Computed values

With mBEEF, we obtain for MnRuSr2O6 (space group P4/mcc, #124) a magnetization M of 0.53 μB/atom.

With r2SCAN meta-GGA, we obtain for ordered In0.75Ga0.25As (space group I4/mmm, #139) (pressure: 1 GPa) a cell volume per atom of 21.8 Å^3/atom.